DFT results

When the magnesium manganese fluoride MgMn3F8 (Immm) is calculated with PBE, the lattice constant a is 6.534 Å, the lattice constant b is 6.895 Å, the lattice constant c is 6.898 Å, the density is 3.645 g/cm³ and the mean distance to the nearest neighbour is 2.062 Å.

When the silver copper bromide AgCuBr2 (R3m) (+2.25% [0001] uniaxial strain) is calculated with GFN1-xTB (tight binding) (remark: doubtful), the hole mass (harmonic mean over directions) is 2.694 m_e.

When ordered CdSe0.25Te0.75 (P4/mmm) is calculated with MACE-MPA-0 (machine-learned potential), the volume is 27.8 Å³ per atom.

When the gold nickel oxide AuNiO2 (P-4m2) is calculated with PET-OMat-S (machine-learned potential), the lowest optical phonon at the zone centre (negative if imaginary) is 27.92 cm⁻¹.

We ran PBEsol on ordered Zr0.5Hf0.5O2 (Cmmm) and found that its shear modulus (Hill average) is 100.4 GPa, its Young's modulus (Hill average) is 261.4 GPa, its transverse speed of sound in a polycrystal is 3.692 km/s and its elastic Debye temperature is 528.6 K.

When the niobium nickel silicide Nb4NiSi3 (I4/mcm) is calculated with PBE, the largest spin moment on one atom is 0.030 μB.

When Sn2FeNbO6 (P4/mmm) is calculated with HSE06, the magnetic moment is 0.50 μB per atom.

We ran PBEsol on orthorhombic Ca2Si (Pnma) (remark: without LO-TO splitting) and found that its highest zone-center phonon is 263 cm⁻¹.

We ran PET-MAD-S 1.6+D3(BJ) (machine-learned potential) on Mg2GeSiN4 (Pc) (-0.8% uniaxial strain along [100]) and found that its energy relative to the unstrained cell is 0.605 meV/atom and its uniaxial stress, positive in tension is -2.139 GPa.

We ran r2SCAN on the Ca-Pt-Ga compound CaPtGa (Pnma) and found that its density of states within about 0.4 eV of the Fermi level is 0.512 states/eV per atom.

When MgCd2SnO4 (P3m1) is calculated with PBEsol+U, the density of states within about 0.2 eV of the Fermi level is 0.078 states/eV per atom.

When the magnesium iron oxide MgFeO3 (R-3) (+4.5% (0001) biaxial strain) is calculated with HSEsol, the largest spin moment on one atom is 2.173 μB.

We ran PBE on the aluminum carbide Al8C5 (R-3m) and found that its density of states within about 0.4 eV of the Fermi level is 0.226 states/eV per atom.

When ScInAl2S6 (R3) is calculated with PBEsol, the static dielectric constant is 19.3.

We ran MS2 on rutile IrO2 and found that its density of states within about 0.2 eV of the Fermi level is 0.494 states/eV per atom.

When Cu2H2OS (Pm) (-0.8% (001) biaxial strain) is calculated with MACE-MPA-0 (machine-learned potential) (remark: without LO-TO splitting), the highest zone-center phonon is 3466 cm⁻¹.

When ordered Sn0.5Ge0.5Te (P4/mmm) (+2% (001) biaxial strain) is calculated with r2SCAN, the energy relative to the unstrained cell is 9.400 meV/atom and the mean in-plane stress, positive in tension is 2.505 GPa.

When Cs2LiBiCl6 (P4/mmm) is calculated with PBEsol (remark: without LO-TO splitting), the highest zone-center phonon is 254 cm⁻¹.

When In6TeO12 (R-3) is calculated with PBEsol, the formation energy is -1.58 eV per atom.

We ran PET-MAD-S 1.6 (machine-learned potential) on Co4Pt2TiNiAl8 (Imm2) (biaxially strained by +3% in the (001) plane, cell otherwise fixed) and found that its energy relative to the unstrained cell is 24.43 meV/atom and its mean in-plane stress, positive in tension is 9.428 GPa.

We ran r2SCAN on a two-dimensional (2D) nanosheet of BiSBr (ε_biax = +1.5% in plane) and found that its electron effective mass is 0.14 electron masses.

When InBAs2 (P-4m2) (+4.5% (001) biaxial strain) is calculated with PBE, the lowest optical phonon at the zone centre (negative if imaginary) is 80.93 cm⁻¹.

When AsGa2AlN4 (Pm) is calculated with LDA (remark: doubtful: it includes the strain energy of another functional's geometry), the formation energy is -0.57 eV per atom.

We ran GW (G₀W₀@PBE) on the hafnium platinum nickel germanide Hf2PtNiGe2 (P-4m2) (+1% (001) biaxial strain) and found that its calculated smallest direct gap is 1.103 eV.